Computed values

Formula  System  Method  Remark  Result
Pt_2 on unpassivated Si(100) p(2×2) (buckled-dimer reconstruction)  most stable isomer identified, with any surface reaction  r2SCAN+rVV10  it reacts with the surface, and a lower structure may well be missing  closest Pt···Pt contact within the cluster 2.55 Å; shortest interatomic distance to Si in the surface 2.36 Å; net Bader charge of the cluster -2.23 e; total Hirshfeld spin moment of the cluster 0.0 μ_B; metal–support adhesion energy of the whole cluster, with the free cluster held in its adsorbed shape (positive if bound) 8.67 eV
Pt_4 cluster on uncovered β-Mo2N(001)  most stable isomer lying flat on the surface  PBEsol  -  closest Pt···Pt contact within the cluster 2.69 Å; shortest interatomic distance to N in the surface 2.11 Å; net Bader charge of the cluster -2.21 e; total Hirshfeld spin moment of the cluster 0.0 μ_B; metal–support adhesion energy of the whole cluster, with the free cluster held in its adsorbed shape (positive if bound) 16.99 eV
Pt_5 cluster on uncovered β-Si3N4(0001)  most stable 3D or vertical isomer  r2SCAN+rVV10  the surface is metastable, as it has a lower form  closest Pt···Pt contact within the cluster 2.45 Å; shortest interatomic distance to N in the surface 2.02 Å; net Bader charge of the cluster -0.94 e; total Hirshfeld spin moment of the cluster 1.7 μ_B; metal–support adhesion energy of the whole cluster, with the free cluster held in its adsorbed shape (positive if bound) 13.13 eV
cluster of 5 Pt atoms on Pt(111)  most stable 3D or vertical isomer  r2SCAN+rVV10  the program warned about an electronic state  closest Pt···Pt contact within the cluster 2.50 Å; shortest interatomic distance to Pt in the surface 2.57 Å; net Bader charge of the cluster -0.09 e; total Hirshfeld spin moment of the cluster 0.0 μ_B; metal–support adhesion energy of the whole cluster, with the free cluster held in its adsorbed shape (positive if bound) 11.95 eV